## bare copper(111), reaction Ru(EtCp)2 → C14H17Ru* + H* (by C-H scission; Ru(EtCp)2 = bis(ethylcyclopentadienyl)ruthenium) at a full inhibitor layer of pyrrole (bound by pyrrole → C4H4N* + ½ H2; 4.0 per nm²), cell footprint 1.48 nm²
rev-vdW-DF2//r2SCAN+rVV10 results
remark: not checked against measurements; a product has no bond to the surface, and might desorb
energy change of reaction from isolated reactants to adsorbed products: 0.19 eV